Simulation summary

compound; space group; case; method; remark; net μ_spin per cell [Bohr magnetons]; highest spin moment of any atom [Bohr magnetons]
ilmenite NiTiO3; -; Hf replacing Ti (Hf_{Ti}), 1 out of 8; PBEsol; not the ground state; 16; 1.517
KCaBr3; R-3; neutral Br-on-Ca antisite defect (Br_{Ca}), supercell of 30 atoms; PBEsol; -; 3; 0.986
half-Heusler TiPtGe; F-43m; Br replacing Ge (Br_{Ge}), 1 out of 8; SCAN+rVV10; doubtful; 0.499; 0.055
red lead (Pb3O4); -; P replacing O (P_{O}) (site 1 of 2), 1 out of 16; PBEsol; -; 0.999; 0.345